First-principles data

| Crystal | Space group | System | Functional | Result |
|---|---|---|---|---|
| tetragonal Au9AgIn2 intermetallic | I4/mmm | I4/mmm order with 67% unlike pairs | SevenNet-0 (machine-learned potential) | volume 18.7 Å³ per atom |
| tetragonal sodium lanthanum ruthenium oxide NaLaRu2O6 | P4/mmm | - | PBEsol | density of states within about 0.2 eV of the Fermi level 0.685 states/eV per atom; spin polarisation near the Fermi level 7.35 %; largest spin moment on one atom 0.217 μB |